Computed values

Calculations on potassium trithionate (K2S3O6) (space group Pnma, No. 62) with DFT-r2SCAN yield an average partial charge on potassium by Bader partitioning of 0.91 e, an average partial charge on sulfur by Bader partitioning of 2.19 e and an average partial charge on oxygen by Bader partitioning of -1.39 e.

With DFT-r2SCAN, we obtain for Hf2Fe3Ru (space group P6_3/mmc, No. 194) a density of states at the Fermi level with spin-orbit coupling of 0.54 per eV per atom and a cohesive energy with SOC of 5.64 eV atom⁻¹.

Calculations on CsCm2Br6 (space group P-31m, No. 162) with r²SCAN+rVV10 yield a volume per atom of 41 Å³ per atom.

Calculations on C15H11ClO2 (space group P-1, No. 2) with r²SCAN+rVV10 yield an electron effective mass of 8.80 m₀.

With DFT-r2SCAN, we obtain for HfNb4Mn5 (space group P4/mmm, No. 123) a N_5d(E_F) of Hf in states/(eV·Hf atom) of 0.16, a N_4d(E_F) of Nb in states/(eV·Nb atom) of 0.15 and a N_3d(E_F) of Mn in states/(eV·Mn atom) of 0.35.

With DFT-r2SCAN, we obtain for MnFePd6 (space group P4/mmm, No. 123) a formation energy per atom of -0.3 eV atom⁻¹.

With DFT-r2SCAN, we obtain for SrRuIrSn2 (space group P4/nmm, No. 129) a volume per atom of 22 Å³ per atom.

With DFT-r2SCAN, we obtain for ScMg2In4 (space group Cmmm, No. 65) an electronic DOS at the Fermi energy of 0.38 per eV per atom.

Calculations on ZnB9N (space group R-3m) with DFT-r2SCAN yield a V_zz(Zn) of -7.06 ×10²¹ V/m², a zinc electric field gradient (EFG) asymmetry parameter of 0.00, a Zn quadrupolar coupling magnitude of 20.8 MHz, a highest nuclear quadrupole resonance frequency of zinc of 6.25 MHz, a V_zz(N) of -1.34 ×10²¹ V/m² and a nitrogen electric field gradient (EFG) asymmetry parameter of 0.00.

Calculations on CsRbHg2Cl6 (space group C2/c, No. 15) with r²SCAN+rVV10 yield a Cs 5p orbital occupancy per atom of 6.0, an occupied Cs 5p band center relative to the valence band maximum of -6.14 eV, a Rb 4p orbital occupancy per atom of 6.0, an occupied Rb 4p band center relative to the valence band maximum of -8.67 eV, a Hg 5d orbital occupancy per atom of 10 and an occupied Hg 5d band center relative to the valence band maximum of -5.00 eV.

With DFT-r2SCAN, we obtain for Ca8Pd2Ag (space group Cm, No. 8) a V_zz(Pd) of -6.11 ×10²¹ V/m², a palladium electric field gradient (EFG) asymmetry parameter of 0.37, a Pd quadrupolar coupling magnitude of 97.6 MHz, a highest nuclear quadrupole resonance frequency of palladium of 28.5 MHz, a V_zz(Ag) of -4.43 ×10²¹ V/m² and a silver electric field gradient (EFG) asymmetry parameter of 0.80.

Calculations on YTi3Fe8 (space group R3m) with DFT-r2SCAN yield a mean Y Bader volume of 13.9 Å³, a mean Ti Bader volume of 11.6 Å³ and a mean Fe Bader volume of 15.2 Å³.